Computed values

When S on the O site in scheelite-type CaMoO4 (1 in every 16 substituted) is calculated with HSE, the lattice constant a is 5.344 Å, the cell parameter along the c axis is 11.74 Å, the average distance from the dopant site to its nearest neighbor is 2.170 Å and the relative variation of the volume per atom is 6.418 %.